Simulation summary

ZnHgB₄C₂Si₂ in Pm, No. 6 | AM05 (remark: doubtful: it includes the strain energy of another functional's geometry) | E_mix (ref. HgB₂CSi and ZnB₂CSi, both Pmn21): -0.308 meV per atom